W2MoCo [No. 225], -0.8% [111] uniaxial strain by PBEsol -> a 6.116 angstrom, crystallographic density Dx 15.17 g/cm^3, average distance from each atom to its closest neighbor 2.629 angstrom, shortest Mo nearest-neighbour distance 2.633 angstrom, maximum distance from Mo to its first-shell neighbors 2.654 angstrom, mean strain normal to the load axis 0.237 %
InGaSb2 [P3m1] by PBEsol -> atomic volume 31.6 Å3/atom